{"formula": "an O vacancy holding one H in amorphous Ga2O3", "case": "24 sampled sites that can trap electrons, Fermi level at the conduction band minimum", "xc": "HISS", "remark": "a learned potential made the glass; not checked against measurements", "percentage of sites whose stable charge state is -1 [%]": 79, "percentage of sites whose stable charge state is +1 [%]": 21}